Calculated properties

1. adsorbate-free β-Si3N4(0001), surface N atom (bonded to H and 2 Si; 0.4 Å below the adsorbate-free surface's top heavy atom; one of 3 alike) beside reacted SiMe4 (split into C4H9Si (on Si) and 3 × H (on N)), coverage 0.67 per nm²: r2SCAN+rVV10 (remark: the surface is metastable, as it has a lower form; other products may be lower) bond length N-H 1.01 Å, bond length N-Si 1.70 Å